DFT results

| Compound | Symmetry | Method | Result | expt. |
|---|---|---|---|---|
| NbTeI3 | P2/c | HSE06 | computed min. direct gap 1.31 eV | - |
| ZnAl2Se4 | Pm | HSEsol | computed min. direct gap 2.09 eV; density ρ 4.37 g/cm3 | ZnAl2Se4 (I-4): band gap 3.5 eV (single crystal, 298 K), density 4.37 g/cm³ (direct experimental density, not x-ray) |
| Cu2PtS6 | Pnnm | HSE06 | computed min. direct gap 0.45 eV | - |
| LuInSe2 | R-3m | HSE06 | computed min. direct gap 2.03 eV; density ρ 6.68 g/cm3; E_hull (compound itself excluded from the hull) 40 meV/atom | - |
| CoMnS2 | Pna2_1 | HSE06 | computed min. direct gap 2.33 eV | - |
| TlVI3 | P6_3/mmc | r2SCAN+U+rVV10 | computed min. direct gap 2.29 eV | - |
| Rb2GeBr6 | Fm-3m | HSE06+D3 | computed min. direct gap 1.67 eV; density ρ 4.38 g/cm3; E_hull (compound itself excluded from the hull) -2 meV/atom | - |
| Ag2PdCl6 | C2/m | HSE06 | computed min. direct gap 1.04 eV | - |
| Li3Ta2S4Cl | R-3m | HSE06 | computed min. direct gap 2.02 eV | - |
| TlSbO2 | P4mm | rev-vdW-DF2 | computed min. direct gap 1.76 eV | - |
| BaSiH2 | Pnma | HSE06 | computed min. direct gap 0.47 eV | - |
| Ru3As4Te2 | P2_1/c | HSE06 | computed min. direct gap 1.78 eV | - |